crystal	symmetry	case	method	remark	formation energy [eV]
YbCu4Al8	Immm	neutral Cu-on-Al antisite (10-fold site), 26-atom cell, from the pure elements	PBEsol+D3(BJ)	doubtful: it includes the strain energy of another functional's geometry	-0.2
Zr6PtGe2	P31m	neutral V_Zr center (4-fold site), 27-atom supercell, elemental reference states	PBEsol	-	2.6
Sc6PtBi2	P31m	neutral Pt interstitial, 27-atom cell, from the pure elements	PET-OMAD-S (machine-learned potential)	doubtful	-0.3
Hf2NiSi2	P4/mbm	neutral Ni vacancy, 30-atom cell, from the pure elements	r2SCAN	-	2.9
CaFe2Al3	Cmcm	neutral Al_Fe center, 24-atom supercell, elemental reference states	HSE06	doubtful: it includes the strain energy of another functional's geometry	-0.1
LiLa2AuO2Se2	P-4m2	neutral Au vacancy, 32-atom cell, from the pure elements	PET-OMat-S+D3(BJ) (machine-learned potential)	-	0.1
MgZrTa2O8	P2	neutral V_O center (site 1 of 4), 24-atom supercell, elemental reference states	PBEsol	-	6.7
YRh3P	I4mm	neutral Y vacancy, 25-atom cell, from the pure elements	r2SCAN+rVV10+SOC	doubtful: it includes the strain energy of another functional's geometry	5.7
InAl5P2As4	P1	neutral Al_As center (site 1 of 4), 24-atom supercell, elemental reference states	LDA	doubtful: it includes the strain energy of another functional's geometry	3.5
Ta4W3Mo4	C2/m	neutral V_W center (next to 4 Mo, 2 Ta and 2 W), 44-atom supercell, elemental reference states	r2SCAN	-	4.3
Sc8As3PTe3	R-3m	neutral As-on-Te antisite, 30-atom cell, from the pure elements	HSE06	doubtful: it includes the strain energy of another functional's geometry	-0.3
Ti3WMo2B4	Amm2	neutral Mo_Ti center (12-fold site), 30-atom supercell, elemental reference states	PET-OMat-S (machine-learned potential)	-	0.7
ordered In0.5Al0.5P0.5Sb0.5	Pmm2	neutral P_In center (site 2 of 3), 24-atom supercell, elemental reference states	AM05	doubtful: it includes the strain energy of another functional's geometry	1.8
SrPtO3	Cmcm	neutral V_O center (4-fold site), 30-atom supercell, elemental reference states	LDA	doubtful: it includes the strain energy of another functional's geometry	3.6
ordered GaTe0.5Se0.375S0.125	P1	neutral V_Te center (site 1 of 4), 32-atom supercell, elemental reference states	HSE06+D3(BJ)	doubtful: it includes the strain energy of another functional's geometry	3.1
Sc2Rh3Ga	P-3m1	neutral V_Sc center (site 1 of 3), 36-atom supercell, elemental reference states	PET-MAD-S 1.6 (machine-learned potential)	-	3.4